{"compound": "Ti₂Al", "space_group": "Cmcm", "system": "on the lattice of V2Al", "method": "r²SCAN", "DOS within ~0.2 eV of EF [states/eV per atom]": 0.857, "DOS spin polarization near EF [%]": -24.13, "largest on-site spin moment [μB]": 0.903, "Drude plasma energy ħω_p averaged over directions [eV]": 3.206, "directionally averaged resistivity–mean free path product [10⁻¹⁶ Ω m²]": 14.10}
{"compound": "ZnMoO4", "space_group": "P21/c", "system": "-0.5% biaxial strain in the (001) plane", "method": "r²SCAN", "orientationally averaged refractive index in the long-wavelength limit": 1.521}
{"compound": "Cu₂InAlSe₄", "space_group": "I-4", "method": "r²SCAN", "cell volume per atom [Å³/atom]": 23}
{"compound": "PtIr₂Cu₃", "space_group": "P-6m2", "system": "+0.75% biaxial strain in the (0001) plane", "method": "r²SCAN+SOC", "cell volume per atom [Å³/atom]": 13}
{"compound": "CuGeF6", "space_group": "P-1", "system": "-1% biaxial strain in the (001) plane", "method": "PBEsol", "largest on-site spin moment [μB]": 0.749, "strain energy [meV/atom]": 0.304, "average in-plane normal stress (+ tensile, − compressive) [GPa]": -0.415}
{"compound": "Cs₃Ag₂Cl₂Br₃", "space_group": "I4/mmm", "method": "PBEsol", "remark": "without LO-TO splitting", "highest Γ-point phonon frequency [cm⁻¹]": 196}
{"compound": "ScSI", "space_group": "R-3m", "method": "HSE06+D3(BJ)", "calculated E_gap [eV]": 2.6}
{"compound": "TiNbAs", "space_group": "P4/nmm", "method": "PBEsol", "cell volume per atom [Å³/atom]": 16}
{"compound": "Ca₂SF₂", "space_group": "P-3m1", "system": "+3% shear strain between [0001] and [1-100]", "method": "r²SCAN", "remark": "without LO-TO splitting", "highest Γ-point phonon frequency [cm⁻¹]": 333}
{"compound": "La2SeSPo", "space_group": "Cm", "method": "PBEsol", "cell volume per atom [Å³/atom]": 31}
{"compound": "LuAu₂GaS₄", "space_group": "I-4", "method": "HSE06", "calculated E_gap [eV]": 1.7}
{"compound": "KMgTlF₄", "space_group": "I4mm", "method": "r²SCAN", "ΔEf [eV/atom]": -3.1}